Simulation summary

Task: estimate the r2SCAN+rVV10 result for a surface Mo atom (bonded to H and 10 Mo, and to Si of the adsorbate; level with the adsorbate-free surface's top heavy atom; one of 3 alike) beside intact adsorbed SiH4 on Mo(110) (clean surface) (coverage 0.89 per nm²) (remark: partly dissociated, with a bond stretched by over 18%; at best metastable, as a reacted form is lower).
Answer: length of the Mo–H bond 1.81 Å, minimum bond distance r_min(Mo–Mo) 2.70 Å, longest Mo–Mo bond length 3.19 Å and Mo–Si bond length to the adsorbate 2.51 Å